Computed values

Calculations on a substitutional molybdenum impurity at the tungsten site (Mo_W) in WTa₂Hf₂C₅ [R3̄m] (1 of 4 replaced) with DFT-PBEsol yield a substitutional energy of -0.20 eV.
With SCAN+rVV10, we obtain for a GaScMg(101̄0) slab [P6₃/mmc] (film thickness 4.1 Å) a calculated band gap of 0.00 eV.
Calculations on TaAg₂PO₆ [C2/m] with DFT-PBEsol yield a ρ of 6.502 g/cm^3, an average distance from each atom to its closest neighbor of 1.772 Å, a length of lattice vector a of 13.03 Å, a lattice parameter b of 6.493 Å, a c-axis length of 6.337 Å and a β (conventional cell) of 94.07 deg.
Calculations on Mn substituting for Nb in NbPt [P4/mmm] (1 in 16) with r2SCAN+rVV10 (remark: doubtful: it includes the strain energy of another functional's geometry) yield a substitutional energy of 0.59 eV.